Computed values

Q: What does RPBE//rev-vdW-DF2 give for the reaction cyclo[CH(O)CHCHCHCH]* → (Cp)* + O* on Mo(111)?
A: The activation energy from the adsorbed reactant is 0.58 eV.